{"compound": "Rb2NaGaBi2", "space_group": "Ibam", "method": "r2SCAN+rVV10", "mean Bader atomic volume of rubidium [Å^3]": 33.1, "mean Bader atomic volume of sodium [Å^3]": 10.9, "mean Bader atomic volume of gallium [Å^3]": 22.2, "mean Bader atomic volume of bismuth [Å^3]": 58.4}
{"compound": "C9H18CoN3OS2", "space_group": "P-1", "method": "r2SCAN+rVV10", "mean Bader atomic volume of nitrogen [Å^3]": 9.0, "mean Bader atomic volume of hydrogen [Å^3]": 6.2, "mean Bader atomic volume of cobalt [Å^3]": 9.5, "mean Bader atomic volume of carbon [Å^3]": 7.8, "mean Bader atomic volume of oxygen [Å^3]": 16.9, "mean Bader atomic volume of sulfur [Å^3]": 28.5}
{"compound": "gamma′-Ni3Al", "space_group": "Pm-3m", "method": "r²SCAN", "mean Bader atomic volume of nickel [Å^3]": 13.0, "mean Bader atomic volume of aluminum [Å^3]": 5.0}
{"compound": "Ca3Au4Zn2", "space_group": "C2/m", "method": "r²SCAN", "mean Bader atomic volume of calcium [Å^3]": 14.0, "mean Bader atomic volume of gold [Å^3]": 30.0, "mean Bader atomic volume of zinc [Å^3]": 17.5}
{"compound": "β-silver gallate", "method": "r²SCAN", "mean Bader atomic volume of silver [Å^3]": 19.2, "mean Bader atomic volume of gallium [Å^3]": 8.6, "mean Bader atomic volume of oxygen [Å^3]": 13.4}
{"compound": "HfZn5", "space_group": "P-62m", "method": "r²SCAN", "mean Bader atomic volume of hafnium [Å^3]": 17.0, "mean Bader atomic volume of zinc [Å^3]": 14.8}
{"compound": "Ba6MgIn", "space_group": "I4/mmm", "method": "r²SCAN", "mean Bader atomic volume of barium [Å^3]": 52.6, "mean Bader atomic volume of magnesium [Å^3]": 50.2, "mean Bader atomic volume of indium [Å^3]": 60.3}
{"compound": "TlTaO3", "space_group": "P-31c", "method": "r2SCAN+rVV10", "mean Bader atomic volume of thallium [Å^3]": 29.1, "mean Bader atomic volume of tantalum [Å^3]": 9.1, "mean Bader atomic volume of oxygen [Å^3]": 14.9}